Calculated properties

GaN(10-10), with one NH2 on each top Ga and one H on each top N, recoil ejection of Ga(NH2) from the surface, kick along the outward normal to the group Ga(NH2) as a whole, which has 3 Ga-N bonds to the surface and whose Ga lies 2.47 Å below the highest atom, 0.99 nm² cell at 0 K / r2SCAN molecular dynamics (remark: not checked against measurements; may be off, as the trajectory didn't conserve energy well) / outward kinetic energy left to the Ga(NH2) once it has escaped (estimated after a recoil of 12.65 eV): 0.13 eV